DFT results

formula  symmetry  system  functional  remark  result
LiZn2  P6/mmm  -  GGA-PBEsol  without LO-TO splitting  highest optical phonon frequency at Γ 312 cm^-1
ZrSnSe<sub>4</sub>  P2/m  lattice fixed to that of TiSnSe<sub>4</sub>  SCAN  -  electronic density of states near the Fermi level (within about 0.2 eV) 0.206 states/eV per atom
Co<sub>2</sub>Ni<sub>3</sub>Si<sub>10</sub>  R-3m  (0001) biaxial strain, ε<sub>∥</sub> = +1.6%, ε<sub>⊥</sub> = 0  GFN1-xTB (tight binding)  -  strain energy 6.178 meV/atom; direction-averaged in-plane stress σ<sub>ip</sub> (positive for tension) 4.003 GPa
CoAuAg6In4  Cm  -  GGA-PBEsol  -  ΔH<sub>f</sub> 0.01 eV per atom
ZrTaNb<sub>2</sub>N<sub>4</sub>  R-3m  at a pressure of 12 GPa  GGA-PBEsol  -  computed energy gap 0.00 eV
Pt2Si  P-62m  -3% uniaxial strain along [1-100]  GGA-PBE  -  computed energy gap 0.00 eV
SnSbCl  P3m1  -  SCAN  -  computed energy gap 0.00 eV
ordered AlAs<sub>0.5</sub>Sb<sub>0.5</sub>  R3m  -  PBEsol+D3(BJ)  -  harmonic mean of the directional hole effective masses 0.206 m₀; VRH shear modulus G 33.42 GPa; E<sub>Hill</sub> 85.47 GPa; single-crystal elastic constant C11 115.6 GPa; single-crystal elastic constant C12 41.46 GPa
Nb<sub>2</sub>S<sub>5</sub>  I4/mmm  -  GGA-PBE  -  electronic density of states near the Fermi level (within about 0.2 eV) 0.444 states/eV per atom
K<sub>2</sub>FCl  P4/mmm  -  PET-MAD-S 1.6 (machine-learned potential)  -  ΔH<sub>f</sub> -2.50 eV per atom
KLaZr<sub>2</sub>O<sub>6</sub>  Amm2  lattice fixed to that of KLaTi<sub>2</sub>O<sub>6</sub>  GGA-PBE  -  mean nearest-neighbor separation 2.096 Å; mean Zr-site bond distance (CN = 6) 1.996 Å
Au<sub>3</sub>NbS<sub>2</sub>Te<sub>2</sub>  Cmm2  -  GGA-PBEsol  -  V/N 25.1 Å³/atom
W3MoO12  P4/mmm  -1% biaxial strain in the (110) plane  HSE06@PBE  -  computed energy gap 1.84 eV
YSc<sub>2</sub>InN<sub>4</sub>  I-4m2  uniaxial strain ∥ [110]: -3%  PET-OMat-S (machine-learned potential)  -  V/N 12.5 Å³/atom
SbSe<sub>3</sub>  P4/mmm  [001]–[100] shear strain: +1.8%  r²SCAN  doubtful  average v<sub>F</sub> 10.80 10⁵ m/s
SnMgSe<sub>2</sub>  R-3m  -  GGA-PBE  -  softest optical mode frequency at q = 0 (negative if unstable) 63.80 cm^-1
chromium thiophosphate (CrPS<sub>4</sub>)  -  sheet  HSE03  -  net magnetization 0.50 μB/atom
α-tungsten monoboride  I4<sub>1</sub>/amd  -1.6% isotropic strain within the (001) plane  SCAN  -  electronic density of states near the Fermi level (within about 0.2 eV) 0.280 states/eV per atom
ordered ZnIn<sub>0.5</sub>Al<sub>1.5</sub>  Fmm2  -  GGA-PBEsol  -  theoretical density 5.175 g/cm^3; mean nearest-neighbor separation 2.673 Å; lattice constant a 5.216 Å; lattice parameter b 9.108 Å; lattice parameter c 8.822 Å; mean Zn-site bond distance (CN = 10) 2.710 Å
InGa2Al3N6  Cm  at 8 GPa  GGA-PBE  -  lattice constant a 11.69 Å; lattice parameter b 3.178 Å; lattice parameter c 7.588 Å; theoretical density 5.114 g/cm^3; mean nearest-neighbor separation 1.907 Å; distance from nitrogen to the closest atom in its first coordination shell 1.856 Å
SrLa<sub>2</sub>Sn<sub>3</sub>O<sub>9</sub>  P-3m1  -  SevenNet-0 (machine-learned potential)  -  V/N 15.2 Å³/atom
EuBi3  P4/mmm  -  GGA-PBEsol  doubtful  electronic density of states near the Fermi level (within about 0.4 eV) 1.121 states/eV per atom
Ga<sub>3</sub>Al<sub>4</sub>As<sub>7</sub>  R3m  R3m ordering, 29% unlike pairs  GFN1-xTB (tight binding)  -  single-crystal elastic constant C44 25.60 GPa; Poisson's ratio (Voigt–Reuss–Hill average) 0.300; empirical Vickers hardness estimate 4.346 GPa; aggregate compressional wave velocity V<sub>P</sub> 4.784 km/s; transverse sound velocity v<sub>t</sub> of the polycrystalline aggregate 2.555 km/s; Debye temperature from elastic wave velocities 300.4 K
CrVSe4  Imma  -  MACE-MPA-0 (machine-learned potential)  -  softest optical mode frequency at q = 0 (negative if unstable) -54.83 cm^-1